Calculated properties

With r²SCAN+DMFT at 600 K with a fixed double counting, we obtain for Co2(CN2)N [P-4m2] (double counting: fixed, bands: r2scan, kelvin: 600) a share of the density of states projected onto magnetic ions at the poorer gap edge in dynamical mean-field theory (0 if there is no gap or a wide band sets it) of 0.00 %.
Calculations on Cr2SiOSe4 [P21] with r²SCAN+rVV10 yield a volume of 22.3 Å³/atom.